Compound & Case & Method & Remark & Shortest I–Si bond length between adsorbate and surface [angstrom] & Maximum I-Si bond length within the adsorbate [angstrom] & Maximum Si-H bond length within the adsorbate [angstrom] \\
\hline
SiH$_2$I$_2$ on silicon-terminated tetragonal MoSi$_2$(112) with a pre-existing PF$_3$ coverage of 4.0 per nm² & periodic surface cell of 1.24 square nanometres & rev-vdW-DF2 & the surface itself rearranges; the layer rearranges into a lower form than its reference; an adsorbed state may be short-lived; the layer has a lower arrangement that the search missed; the search may have missed a lower arrangement of the layer & 3.13 & 2.50 & 1.49 \\